Calculated properties

With rev-vdW-DF2, we obtain for the reaction Ru(acac)2(CO)2(g) + 2 CH3OH(g) → Ru(s) + 9/2 C2H4(g) + 3 CO2(g) + 2 HCHO(g) (acac: acetylacetonate) (remark: this method missed its lab check, putting depositions too far uphill) a reaction energy from total electronic energies of 4.46 eV, a Gibbs free energy change at 200 °C for gaseous reactants and products each at 1 bar of -0.73 eV, a Gibbs free energy change at 300 °C for gaseous reactants and products each at 1 bar of -1.69 eV and a Gibbs free energy change at 400 °C for gaseous reactants and products each at 1 bar of -2.64 eV.